First-principles data

* NbBO4 [I41/a]: r²SCAN+rVV10 formation energy -2.68 eV atom⁻¹
* PbSiF$_{6}$ [I-4, no. 82]: GGA-PBE formation energy -2.86 eV atom⁻¹
* NaCl-type HoS: GGA-PBE formation energy -1.98 eV atom⁻¹
* W$_{3}$AsTe$_{5}$ [C2/m, no. 12]: r²SCAN+rVV10 formation energy -0.05 eV atom⁻¹
* KBaCaTaO$_{5}$ [P4/nmm, no. 129]: GGA-PBE formation energy -2.60 eV atom⁻¹
* ScCrN$_{2}$ [Fmmm, no. 69]: r²SCAN+rVV10 formation energy -1.59 eV atom⁻¹
* TlAgO$_{2}$ [R-3m, no. 166]: r²SCAN formation energy -0.55 eV atom⁻¹
* CuNbI$_{6}$ [P1, no. 1]: r²SCAN+rVV10 formation energy -0.43 eV atom⁻¹
* NaLiAuSb [Pmmn, no. 59]: r²SCAN+rVV10 formation energy -0.50 eV atom⁻¹
* LiBaBi [Pnma]: r²SCAN+rVV10 formation energy -1.03 eV atom⁻¹
* ZrTi$_{3}$Be$_{3}$Si$_{3}$ [Amm2, no. 38]: r²SCAN formation energy -0.64 eV atom⁻¹
* BaSnS2 [P21/c]: r²SCAN+rVV10 formation energy -1.49 eV atom⁻¹